DFT results

low-density a-InGaZnO4 (ρ = 4.75 g/cm³), O atom (bonded to 2 In and 1 Ga; 3.84 Å from the defect) at interstitial H (charge -1; as H on metal; nearest metals Zn at 1.7 Å, In at 2.1 Å, Zn at 2.9 Å, In at 2.9 Å and Ga at 3.3 Å); LAK on r²SCAN geometries (remark: such values missed their lab check; a learned potential made the glass; usually not the lowest form at this charge); quadrupole coupling C_Q of ¹⁷O: 5.05 MHz
isolated neutral Lu–Os diatomic system, energies in the center-of-mass system, collision at zero impact parameter, lowest state found; scalar-relativistic CCSD(T) (remark: not checked against measurements; lacks spin-orbit coupling, which matters here); distance of closest approach (at 10 eV): 1.582 Å; distance of closest approach (at 30 eV): 1.410 Å; distance of closest approach (at 100 eV): 1.186 Å
Cl-for-Sc substitution at the CSL interface of Al3Sc(111) and Ti-terminated TiN(111), one solute atom per 0.87 nm², with TiN strained -3.4% and -3.4% to fit a 1:4 surface-cell match at 0° rotation; r2SCAN (remark: this method missed its lab check; an idealized interface, with no sites tried inside the TiN; the conductor would break within itself first); Rice-Wang change in the work of separation per solute atom (negative if embrittling) (solute on the TiN fracture surface): -2.27 eV; change in the work of separation per area (solute on the TiN fracture surface): -0.42 J/m²
(2×1)-reconstructed Si(100) carrying one Cl on every dimer atom, etch step (*Si)GeCl3 + Cl(g) → *Si• + GeCl4(g) (Cl• breaking the last Ge-Si back bond, from the Ge side; once the site has reacted with 2 Cl2; Ge in place of the reacting Si atom), 1.18 nm² surface cell; transition-state theory on HSE06-D3(BJ)//r²SCAN+rVV10 with a CCSD(T) cluster correction (remark: this method missed its lab check on barriers; a lower path may exist; includes the strain of a crowded layer; semilocal DFT tends to lower or remove radicals' barriers); log10 of the rate constant of crossing the barrier in s⁻¹ (from the adsorbed state, 25 °C): 2.7
monoclinic InAl7N8 (Cm), Ta on the In site (Ta_{In}), ordered alloy; DD-RSH-CAM (remark: a charge may not be stable); lowest stable charge: -1 e
ruthenium substituted for silicon at the Σ11 (113)[1-10] symmetrical tilt grain boundary in fluorite-structured CoSi2, most compressed Si substitutional site, solute coverage 1/0.94 nm⁻²; r2SCAN (remark: not checked against measurements); segregation energy from a substitutional site in bulk CoSi2 (negative if bound): -0.24 eV
ZB InP, Ta on the In site (Ta_{In}), net charge +2 per defect, number density 1 x 10^20/cm^3, scattering by free charge carriers excluded; PBEsol (partly with r²SCAN force constants) + T-matrix and Boltzmann transport (remark: the same calculation in r2SCAN missed its lab check on dopants that give free carriers; from a small supercell, whose images affect the defect strongly); mean phonon-defect scattering rate from the mass change alone (0.5 THz): 0.022 ns⁻¹; mean phonon-defect scattering rate from the mass change alone (1 THz): 0.73 ns⁻¹; mean phonon-defect scattering rate from the mass change alone (1.5 THz): 19 ns⁻¹; mean phonon-defect scattering rate from the mass change alone (2 THz): 13 ns⁻¹; mean phonon-defect scattering rate from the mass change alone (3 THz): 1.6 ns⁻¹
amorphous SiO2 with 4.1 OH per nm², reaction O-H* + WCl5 → O-WCl4* + HCl at a full inhibitor layer of bis(dimethylamino)dimethylsilane (bound by SiMe2(NMe2)2 + H* → SiC4H12N* + C2H7N; 2.1 per nm²), less one molecule per cell,, 1.45 nm² cell; HSE06-D3(BJ)//r²SCAN+rVV10 (remark: not checked against measurements; one patch of a glass that a learned potential made; the reference layer relaxed to a lower form; the slab has a lower form); transition-state energy (relative to the separated reactants): 0.01 eV; activation barrier (from the adsorbed state): 0.99 eV; shift of the transition-state energy by the inhibitor (inhibited less uninhibited surface, each at its best site): 0.56 eV; reaction energy (from the separated reactants to the adsorbed products): -0.54 eV; reaction energy (from the separated reactants to the separated products): -0.48 eV